Ba2BiTaO6 in R-3, Sr substituting for Ba, 1 in 8 by hybrid DFT (HSE06) (remark: doubtful: it includes the strain energy of another functional's geometry) -> substitution energy 0.10 eV
FNSr$_{2}$ in Fd$\bar{3}$m, (001)-oriented surface, thickness t = 10.6 Å by hybrid DFT (HSE06) -> electron affinity 1.27 eV
InCrO2 in R-3m by MVS -> net moment 0.75 μB per atom
In$_{2}$TaTi$_{5}$ in I4/mmm by HISS -> volume 17.9 Å³ per atom